InGaZnO4 (amorphous), O atom (bonded to 1 In, 1 Ga and 2 Zn; 3.09 Å from the defect) at an O vacancy holding two H (charge +2; as one H on metal and a hydroxyl; the missing O was bonded to 3 In; nearest metals In at 2.0 Å, In at 2.1 Å, In at 2.3 Å, Zn at 3.1 Å and In at 3.2 Å) | HSE06 on r²SCAN geometries (remark: such values missed their lab check; a learned potential made the glass) | ¹⁷O quadrupolar coupling constant C_Q 2.34 MHz